Calculated properties

crystal; case; method; remark; defect formation energy in charge state 0 [eV]; defect formation energy in charge state -1 [eV]
Al2O3/GaN(0001) with N_O near the interface; 1.1 Å into the amorphous Al2O3 from interface 1, the Ga face, (0001), of GaN against Al2O3, at a site bonded to 2 Al + 1 Ga, Fermi level at the VBM of GaN, against N2 molecules and O2 molecules; HISS; "one site in one model; not checked against measurements"; 4.68; 6.83